Computed values

DFT-PBEsol predicts that a 4-atom W cluster on bare θ-TaN(0001), ending in Ta (lowest flat-lying form) has a min. d(W–W), intracluster of 2.50 Å, a shortest interatomic distance to Ta in the surface of 2.60 Å, a q$_{B}$(cluster) of -1.29 e, a Hirshfeld net spin population N↑ − N↓ of the cluster of 0.0 μB and an adhesion energy relative to the free cluster frozen in its supported geometry (positive = bound) of 16.89 eV.
HSE06-D3(BJ)//r²SCAN+rVV10 predicts that the reaction ZrH* + F* + SiH4(g) → ZrH2* + SiH3F(g) at a top Zr atom (originally bonded to 6 F) on (100) crystal plane of beta-phase ZrF$_{4}$, as a surface (surface area of 1.54 nm² per cell) (remark: not checked against measurements) has a ligand uptake energy (negative = exothermic) of 0.97 eV.
r²SCAN + a Boltzmann size-effect model gives Heusler MgNi$_{2}$In (monocrystalline with (111) top facet, current flow along [10$\bar{1}$], zero surface specularity) (remark: not checked against measurements; its bulk resistivity comes from a calculation that missed its lab check) a 295 K resistivity of a 5 nm-thick film of 14.8 micro-ohm cm, a 295 K resistivity of a 10 nm-thick film of 10.7 micro-ohm cm and a 295 K resistivity of a 20 nm-thick film of 8.52 micro-ohm cm.
DFT-r2SCAN gives the $\mathrm{F_{i}}$–$\mathrm{F_{i}}$ complex in monoclinic indium gallium zinc oxide (InGaZnO$_{4}$) [P2/m, No. 10] (0 charge state, on the oxygen site having 2 bonds to gallium of 1.89–1.90 Å and 2 to zinc of 1.99–2.34 Å, gallium and zinc arranged in rows) (remark: such values missed their lab check) an initial-state O 1s core-level shift ΔE$_{B}$ with respect to the perfect crystal for the atom at 3.2 Å from the defect centre of -0.27 eV, an initial-state O 1s core-level shift ΔE$_{B}$ with respect to the perfect crystal for the atom at 3.5 Å from the defect centre of -0.23 eV, an initial-state O 1s core-level shift ΔE$_{B}$ with respect to the perfect crystal for the atom at 3.9 Å from the defect centre of -0.16 eV and an initial-state O 1s core-level shift ΔE$_{B}$ with respect to the perfect crystal for the atom at 5.2 Å from the defect centre of -0.19 eV.